First-principles data

[DFT-r2SCAN] BeTaBO5 (P21/c): G-modulus = 111 GPa, E = 281 GPa
[DFT-r2SCAN] phenacite-type germanium nitride, (11-20)-oriented surface: surface energy γ = 1.6 J/m^2